First-principles data

We ran HSE06 on the (110) surface of AgAlCaY (space group No. 216) (12.8 Å thick film) and found that its work function φ is 3.4 eV. We ran BEEF-vdW on the (101) surface of Ba₉Ga₄ (space group No. 87) (10.4 Å thick film) and found that its work function φ is 2.5 eV. We ran r2SCAN on the (110) surface of Au4Al3 (space group I4/mmm) (12.2 Å film) and found that its work function φ is 4.7 eV. We ran TASK on the (110) surface of Ag₅Au₄ (space group No. 139) (6.1 Å thick film) (remark: doubtful: the k-mesh, or the interpolation on it, may be too coarse) and found that its work function φ is 4.2 eV. We ran PBEsol on the (0001) surface of Fe4CoAl2 (space group R-3m) (17.3 Å film) and found that its work function φ is 4.4 eV. We ran r2SCAN on the (112̄0) surface of Cu₂Pt (space group No. 164) (8.0 Å thick film) and found that its work function φ is 4.7 eV. When the (101) surface of Ba₂Zn (space group No. 140) (13.7 Å thick film) is calculated with PBEsol+D3(BJ), the work function φ is 2.5 eV. When the (112̄0) surface of Ge₂HgS₂ (space group No. 166) (7.1 Å thick film) is calculated with PBEsol, the work function φ is 4.4 eV.